r2SCAN predicts that a Re_Ni center in tetrataenite (NiFe) (25% Re) has a density of states within about 0.4 eV of the Fermi energy of 0.875 states/eV per atom, a spin polarisation in the vicinity of the Fermi level of -4.39 %, a net spin magnetic moment per cell of 10.83 μB and a maximum local spin moment of 2.640 μB.

HSE06 predicts that a Sn_As center in lautite (CuAsS) (1 in 16) has a density of states within about 0.4 eV of the Fermi energy of 0.111 states/eV per atom.

r2SCAN-L gives Ta3WCu4Al4 in Cm a density of states within about 0.4 eV of the Fermi energy of 0.416 states/eV per atom.

HSE06 predicts that a Sn_Al center in Sr3TiAl2O9 in P-3m1, #164 (1 in 6) has a density of states within about 0.4 eV of the Fermi energy of 0.374 states/eV per atom.

HISS gives NbIr7 in Fm-3m a density of states within about 0.4 eV of the Fermi energy of 0.498 states/eV per atom.

TASK gives La4YSn3 in I4/mcm, #140 a density of states within about 0.4 eV of the Fermi energy of 0.825 states/eV per atom.

PBEsol gives a N_O center (site 1 of 4) in HfW2TiO8 in Imm2, #44 (12.5% N) a density of states within about 0.4 eV of the Fermi energy of 0.530 states/eV per atom.

PBEsol gives Lu substituting for Pt in A15 Nb3Pt in Pm-3n (1 in 8) a density of states within about 0.4 eV of the Fermi energy of 1.035 states/eV per atom.